Simulation summary

| Formula | Symmetry | Method | Cell volume per atom [Å³ per atom] |
|---|---|---|---|
| GaAlTe2 | P3m1 | PET-MAD-S 1.6+D3(BJ) (machine-learned potential) | 30.6 |